First-principles data

DFT (r2SCAN) run on FO2Pd [#20] finished: lowest zone-center optical phonon frequency (negative if imaginary) = 126.3 cm-1
DFT (PBEsol) run on CdNZr2 [#160] finished: atomic volume = 17 Å³ per atom